tetragonal MgMoTi2 (110) surface [No. 123], 4.5-Å-thick slab by PBEsol => work function 4.14 eV
CaAu2AgAl2 [P-3m1], (11-20) surface, 4.4 Å film by HSE06 => work function 3.96 eV
monoclinic Al7Ga2W2 (010) surface [No. 12], 12.2-Å-thick slab by r²SCAN+SOC => work function 4.08 eV
rhombohedral AlIn2N4Sc (11-20) surface [No. 160], 4.7-Å-thick slab by r²SCAN => work function 4.45 eV
orthorhombic PtTa8 (001) surface [No. 69], 20.5-Å-thick slab by v2-sregTM => work function 4.86 eV
rhombohedral Ga4Ni3Sr3 (11-20) surface [No. 160], 5.1-Å-thick slab by r²SCAN => work function 3.02 eV
ScTa2Ru [Immm], (100) surface, 9.5 Å film by r²SCAN => work function 3.47 eV
monoclinic N3O2Zr8 (110) surface [No. 12], 11.0-Å-thick slab by PBEsol => work function 3.09 eV
tetragonal As2CsRh2 (100) surface [No. 139], 8.0-Å-thick slab by PBEsol => work function 3.83 eV
hexagonal Cu6InSn (11-20) surface [No. 187], 5.4-Å-thick slab by PBEsol => work function 4.45 eV
Zr3Fe2Cu [P4/mmm], (110) surface, 6.6 Å film by HSE06 => work function 3.94 eV
monoclinic SrN (strontium mononitride) [No. 12], (001) surface, 13.3-Å-thick slab by r²SCAN => work function 1.71 eV